DFT results

C11H12O4 (P-1) by r2SCAN+rVV10 -> ⟨V_Bader⟩(C) 8.1 Å3, ⟨V_Bader⟩(H) 6.4 Å3, ⟨V_Bader⟩(O) 14.9 Å3
Mn3GeC (Pm-3m) by r2SCAN -> reflectance at a wavelength of 450 nm 48 %, reflectance at a wavelength of 550 nm 52 %, reflectance at a wavelength of 633 nm 50 %, reflectance at a wavelength of 650 nm 49 %
La8CSe4S3 (R-3m) by r2SCAN+rVV10 -> reflectance trough wavelength 550 nm, minimum reflectance of the dip 12 %
tetragonal Li2Sr4Si4ON8 (P4/mnc) by HSE06 -> calculated bandgap energy 3.66 eV
Ho-124 (Ba2HoCu4O8) by r2SCAN -> DOS at EF 0.15 per eV per atom
monoclinic NaPdF4 (P21/c) by r2SCAN -> electron effective mass 2.20 m_0
La4IrGa3 (Pmm2) by r2SCAN -> interband ε2 at 0.5 eV 67, interband ε2 at 0.75 eV 51, interband ε2 at 1 eV 35, interband ε2 at 1.25 eV 28, interband ε2 at 1.5 eV 24, interband ε2 at 2 eV 20
monoclinic KAgYCl6 (C2) by r2SCAN+rVV10 -> electron effective mass 21.00 m_0